r2SCAN gives the (1-10) surface plane of triclinic Ni₅P₄O₁₆ [P-1] an adsorption energy of NH₃ calculated with the r²SCAN functional of -1.76 eV.

r2SCAN predicts that the (001) surface plane of orthorhombic SbSeO₄F₃ [P2₁2₁2₁] has an adsorption energy of NH₃ calculated with the r²SCAN functional of -1.70 eV.

r2SCAN gives orthorhombic Cu₂PrSi [Cmcm] an adsorption energy of NH₃ calculated with the r²SCAN functional of -0.91 eV and a r2SCAN adsorption energy difference (H₂O minus NH₃) of 0.029 eV.

r2SCAN gives orthorhombic Zn₆Ag₆Y [Immm] (remark: −1.24 eV and −0.75 eV on other faces) an adsorption energy of NH₃ calculated with the r²SCAN functional of -1.19 eV.